Relaxed structures from a DFT study of interstitial O next to interstitial O in HfO2 (Pca21); at a 3-fold site of O

They can include metastable forms, forms that only their symmetry keeps from distorting, and reference structures, such as a clean host or a free molecule. Many lattices were held, and may come from another functional. Learned potentials proposed many of the starting structures, and made any amorphous part.

A supercell with the defect (32 Hf and 66 O atoms, charge +2), relaxed in r2SCAN:
98
Lattice="10.4922 0 0 0 5.0301 10.1176 5.2461 -10.0602 0" pbc="T T T"
Hf 8.065 -6.2 0.018
Hf 10.681 -3.875 0.044
Hf 2.791 -1.181 0.025
O 4.037 -4.82 1.249
O 6.669 -0.11 1.245
O 9.344 0.13 1.234
O 6.643 -5.218 1.255
O 11.945 -5.177 1.304
O 9.265 -4.82 1.284
O 1.428 -0.195 1.279
O 4.07 0.217 1.252
O 11.195 -7.593 1.396
O 13.909 -7.27 1.661
O 5.966 -7.888 1.808
O 5.966 -2.846 1.795
O 3.354 -2.157 1.831
O 8.563 -2.147 1.843
O 8.584 -7.181 1.88
O 11.22 -2.9 1.872
Hf 5.101 -6.148 2.431
Hf 7.7 -3.845 2.524
Hf 5.116 -1.157 2.505
Hf 10.367 -1.219 2.52
Hf 7.94 1.062 2.459
Hf 2.438 1.183 2.513
Hf 12.983 -3.87 2.552
Hf 10.276 -6.138 2.659
O 11.363 -7.962 2.8
O 6.448 -5.258 3.789
O 3.88 -4.878 3.803
O 9.067 -4.83 3.819
O 1.281 -0.269 3.802
O 6.57 -0.148 3.817
O 9.188 0.127 3.78
O 3.832 0.164 3.75
O 11.716 -5.243 3.879
O 13.59 -7.633 4.099
O 15.012 -7.325 4.274
O 4.58 -2.137 4.34
O 7.17 -2.882 4.351
O 12.443 -2.931 4.404
O 9.797 -2.167 4.369
O 1.843 2.152 4.353
O 9.72 -7.185 4.496
Hf 5.427 -3.858 5.047
Hf 5.25 1.035 4.997
Hf 7.986 -6.21 5.088
Hf 10.634 -3.832 5.089
Hf 2.799 -1.23 5.053
Hf 8.026 -1.185 5.073
Hf 10.75 1.009 5.105
Hf 13.25 -6.012 5.271
O 6.808 2.245 5.7
O 6.606 -5.228 6.337
O 9.194 -4.783 6.328
O 14.516 -4.79 6.349
O 6.574 -0.222 6.329
O 11.887 -0.242 6.345
O 3.967 0.203 6.311
O 9.244 0.206 6.322
O 11.81 -5.186 6.405
O 5.93 -2.873 6.874
O 11.163 -2.869 6.902
O 3.326 -2.152 6.868
O 8.541 -2.132 6.893
O 0.694 2.145 6.868
O 5.9 2.178 6.866
O 3.296 2.886 6.935
O 8.605 2.962 7.066
Hf 10.213 -6.085 7.602
Hf 7.647 -3.822 7.586
Hf 12.954 -3.807 7.634
Hf 5.077 -1.166 7.592
Hf 10.304 -1.186 7.621
Hf 7.746 1.142 7.58
Hf 2.428 1.176 7.627
Hf 15.605 -6.209 7.653
O 11.717 -5.263 8.844
O 9.071 -4.824 8.843
O 6.486 -0.176 8.84
O 3.852 0.207 8.843
O 6.488 -5.201 8.882
O 14.344 -4.821 8.87
O 11.703 -0.189 8.873
O 9.098 0.202 8.86
O 12.4 -2.852 9.346
O 7.172 -2.846 9.417
O 4.553 -2.152 9.367
O 9.77 -2.183 9.386
O 7.18 2.15 9.39
O 1.925 2.17 9.426
O 4.553 2.879 9.375
O 9.84 2.88 9.489
Hf 10.642 -3.926 10.008
Hf 5.426 -3.827 10.108
Hf 13.273 -1.172 10.112
Hf 5.43 1.187 10.091
Hf 8.056 3.83 10.09

A supercell with the defect (32 Hf and 66 O atoms, charge +2), relaxed in HSE06:
98
Lattice="10.4922 0 0 0 5.0301 10.1176 5.2461 -10.0602 0" pbc="T T T"
Hf 8.062 -6.207 0.026
Hf 13.271 -6.206 0.002
Hf 2.789 -1.183 0.035
Hf 10.682 -3.871 0.053
O 6.683 -0.096 1.249
O 9.355 0.124 1.244
O 6.653 -5.207 1.259
O 11.961 -5.161 1.302
O 4.051 -4.829 1.253
O 9.274 -4.828 1.289
O 1.44 -0.183 1.285
O 4.082 0.204 1.256
O 11.188 -7.577 1.395
O 13.918 -7.28 1.651
O 5.977 -7.876 1.792
O 5.978 -2.832 1.78
O 3.363 -2.167 1.821
O 8.574 -2.157 1.832
O 8.584 -7.191 1.866
O 11.231 -2.885 1.856
Hf 5.107 -6.147 2.434
Hf 7.701 -3.841 2.531
Hf 5.116 -1.162 2.511
Hf 10.369 -1.224 2.532
Hf 7.951 1.061 2.468
Hf 2.436 1.189 2.524
Hf 12.984 -3.867 2.557
Hf 10.266 -6.143 2.67
O 11.387 -7.938 2.764
O 6.439 -5.247 3.793
O 3.87 -4.886 3.805
O 9.053 -4.843 3.824
O 1.271 -0.26 3.81
O 6.558 -0.137 3.821
O 9.178 0.114 3.79
O 3.827 0.157 3.756
O 11.702 -5.233 3.882
O 13.613 -7.63 4.101
O 15.008 -7.341 4.249
O 7.158 -2.87 4.338
O 4.568 -2.148 4.328
O 1.836 2.159 4.344
O 12.431 -2.918 4.389
O 9.785 -2.183 4.355
O 9.702 -7.204 4.469
Hf 5.244 1.03 5.004
Hf 7.984 -6.217 5.096
Hf 5.425 -3.856 5.053
Hf 10.633 -3.829 5.097
Hf 2.797 -1.235 5.06
Hf 8.023 -1.189 5.08
Hf 10.752 1.015 5.118
Hf 13.248 -6.015 5.275
O 6.771 2.269 5.696
O 6.612 -5.22 6.34
O 9.204 -4.795 6.333
O 14.52 -4.803 6.35
O 6.586 -0.209 6.335
O 11.898 -0.228 6.349
O 3.979 0.191 6.317
O 9.254 0.193 6.331
O 11.82 -5.178 6.41
O 5.939 -2.862 6.86
O 11.173 -2.857 6.887
O 3.334 -2.165 6.855
O 8.55 -2.146 6.878
O 0.705 2.154 6.861
O 5.92 2.195 6.854
O 3.306 2.876 6.922
O 8.617 2.942 7.035
Hf 10.212 -6.086 7.614
Hf 7.645 -3.82 7.591
Hf 12.953 -3.803 7.642
Hf 5.078 -1.17 7.6
Hf 10.303 -1.192 7.63
Hf 7.75 1.14 7.588
Hf 2.429 1.181 7.637
Hf 15.599 -6.213 7.657
O 9.062 -4.833 8.849
O 6.472 -0.166 8.844
O 3.839 0.195 8.848
O 6.475 -5.192 8.885
O 11.702 -5.249 8.851
O 14.329 -4.836 8.874
O 11.69 -0.178 8.876
O 9.082 0.188 8.865
O 12.388 -2.839 9.333
O 7.159 -2.836 9.402
O 4.541 -2.168 9.352
O 9.756 -2.195 9.373
O 1.916 2.182 9.416
O 7.172 2.162 9.375
O 4.543 2.869 9.367
O 9.827 2.868 9.473
Hf 10.638 -3.921 10.018
Hf 5.425 -3.824 10.114
Hf 5.429 1.192 10.095
Hf 8.055 3.825 10.1

A supercell with the defect (32 Hf and 66 O atoms, charge +2), relaxed in PBEsol:
98
Lattice="10.4922 0 0 0 5.0301 10.1176 5.2461 -10.0602 0" pbc="T T T"
Hf 8.066 -6.199 0.017
Hf 10.681 -3.877 0.044
Hf 2.792 -1.18 0.024
O 6.664 -0.11 1.247
O 9.345 0.129 1.236
O 6.641 -5.218 1.258
O 11.942 -5.179 1.309
O 4.033 -4.819 1.254
O 9.261 -4.815 1.288
O 1.426 -0.195 1.284
O 4.068 0.219 1.256
O 11.193 -7.59 1.388
O 13.913 -7.272 1.66
O 5.967 -7.888 1.805
O 5.965 -2.847 1.793
O 3.354 -2.155 1.83
O 8.561 -2.144 1.843
O 8.584 -7.177 1.878
O 11.221 -2.902 1.871
Hf 5.101 -6.147 2.431
Hf 7.698 -3.846 2.522
Hf 5.114 -1.155 2.503
Hf 10.367 -1.219 2.518
Hf 7.94 1.058 2.458
Hf 2.437 1.184 2.511
Hf 12.983 -3.872 2.552
Hf 10.276 -6.135 2.659
O 11.363 -7.959 2.786
O 6.45 -5.258 3.793
O 3.884 -4.877 3.808
O 9.067 -4.828 3.825
O 1.283 -0.272 3.805
O 6.57 -0.145 3.819
O 9.188 0.131 3.787
O 3.829 0.165 3.755
O 11.718 -5.242 3.883
O 13.582 -7.626 4.089
O 14.999 -7.332 4.271
O 7.171 -2.882 4.349
O 4.581 -2.134 4.338
O 1.839 2.155 4.349
O 12.444 -2.933 4.404
O 9.797 -2.164 4.366
O 9.726 -7.185 4.494
Hf 5.428 -3.859 5.045
Hf 5.252 1.032 5.001
Hf 7.989 -6.208 5.086
Hf 10.636 -3.833 5.086
Hf 2.802 -1.23 5.051
Hf 8.028 -1.184 5.071
Hf 10.754 1.006 5.104
Hf 13.252 -6.011 5.275
O 6.823 2.24 5.7
O 6.608 -5.229 6.34
O 9.193 -4.78 6.332
O 6.574 -0.222 6.332
O 3.967 0.202 6.318
O 9.246 0.207 6.328
O 11.807 -5.188 6.408
O 14.521 -4.791 6.356
O 11.889 -0.244 6.351
O 5.929 -2.873 6.87
O 11.163 -2.872 6.901
O 3.327 -2.153 6.866
O 8.541 -2.13 6.891
O 0.695 2.145 6.864
O 5.899 2.178 6.852
O 3.299 2.885 6.931
O 8.602 2.966 7.073
Hf 10.211 -6.084 7.6
Hf 7.644 -3.821 7.584
Hf 12.953 -3.809 7.632
Hf 5.075 -1.165 7.591
Hf 10.302 -1.186 7.62
Hf 7.743 1.14 7.58
Hf 2.426 1.175 7.627
Hf 15.606 -6.208 7.654
O 11.72 -5.268 8.846
O 9.068 -4.825 8.846
O 6.486 -0.178 8.844
O 3.852 0.207 8.849
O 6.489 -5.201 8.888
O 14.345 -4.819 8.875
O 11.703 -0.191 8.877
O 9.098 0.203 8.865
O 12.399 -2.855 9.345
O 7.171 -2.846 9.413
O 4.55 -2.151 9.365
O 9.77 -2.183 9.385
O 7.177 2.148 9.388
O 1.923 2.169 9.424
O 4.551 2.879 9.373
O 9.84 2.881 9.489
Hf 10.642 -3.929 10.005
Hf 5.426 -3.826 10.106
Hf 13.273 -1.173 10.112
Hf 5.429 1.186 10.09
Hf 8.057 3.83 10.087

A supercell with the defect (32 Hf and 66 O atoms, charge +2), relaxed in RPBE:
98
Lattice="10.4922 0 0 0 5.0301 10.1176 5.2461 -10.0602 0" pbc="T T T"
Hf 8.068 -6.196 0.007
Hf 10.683 -3.88 0.035
Hf 2.795 -1.18 0.015
O 6.629 -5.235 1.246
O 4.018 -4.806 1.243
O 6.654 -0.129 1.237
O 9.333 0.138 1.219
O 4.057 0.235 1.244
O 11.927 -5.196 1.301
O 9.249 -4.804 1.276
O 1.414 -0.21 1.27
O 11.192 -7.61 1.402
O 13.896 -7.256 1.67
O 5.945 -7.909 1.831
O 5.943 -2.869 1.818
O 8.573 -7.161 1.897
O 11.2 -2.927 1.901
O 3.337 -2.139 1.85
O 8.542 -2.128 1.862
Hf 5.095 -6.15 2.424
Hf 7.931 1.061 2.445
Hf 12.983 -3.874 2.545
Hf 7.696 -3.849 2.513
Hf 5.117 -1.152 2.496
Hf 10.366 -1.218 2.505
Hf 2.439 1.18 2.498
Hf 10.282 -6.129 2.646
O 11.336 -7.982 2.817
O 3.837 0.173 3.74
O 6.46 -5.275 3.782
O 3.895 -4.866 3.796
O 9.083 -4.809 3.813
O 1.295 -0.286 3.789
O 6.583 -0.159 3.808
O 9.199 0.14 3.767
O 11.734 -5.257 3.871
O 13.584 -7.64 4.106
O 15.008 -7.306 4.308
O 12.467 -2.955 4.429
O 7.19 -2.901 4.37
O 4.602 -2.116 4.359
O 9.819 -2.14 4.393
O 1.86 2.137 4.366
O 9.744 -7.161 4.524
Hf 5.43 -3.86 5.036
Hf 2.804 -1.229 5.043
Hf 5.254 1.036 4.99
Hf 7.989 -6.206 5.076
Hf 10.635 -3.833 5.077
Hf 8.028 -1.182 5.063
Hf 10.753 1.001 5.088
Hf 13.249 -6.005 5.265
O 6.827 2.231 5.717
O 6.595 -5.241 6.328
O 9.18 -4.765 6.319
O 14.511 -4.775 6.344
O 11.875 -0.26 6.337
O 6.561 -0.233 6.317
O 3.951 0.221 6.304
O 9.233 0.223 6.312
O 11.794 -5.194 6.396
O 5.912 -2.89 6.892
O 11.147 -2.889 6.923
O 3.312 -2.131 6.888
O 8.522 -2.108 6.913
O 0.677 2.129 6.878
O 5.885 2.159 6.882
O 3.28 2.903 6.951
O 8.582 2.99 7.11
Hf 15.61 -6.206 7.648
Hf 10.212 -6.083 7.588
Hf 7.646 -3.822 7.576
Hf 12.955 -3.809 7.623
Hf 5.078 -1.161 7.582
Hf 10.303 -1.183 7.609
Hf 7.748 1.143 7.578
Hf 2.425 1.174 7.614
O 11.736 -5.284 8.833
O 9.08 -4.813 8.833
O 6.507 -0.193 8.832
O 3.871 0.226 8.834
O 6.506 -5.216 8.876
O 14.364 -4.8 8.862
O 11.72 -0.204 8.864
O 9.121 0.221 8.856
O 7.191 -2.866 9.438
O 12.419 -2.871 9.363
O 9.787 -2.168 9.399
O 4.574 -2.127 9.387
O 1.942 2.15 9.444
O 7.197 2.126 9.42
O 4.572 2.896 9.391
O 9.864 2.901 9.515
Hf 10.647 -3.931 9.993
Hf 5.428 -3.828 10.098
Hf 13.279 -1.167 10.098
Hf 5.43 1.182 10.084
Hf 8.06 3.833 10.075
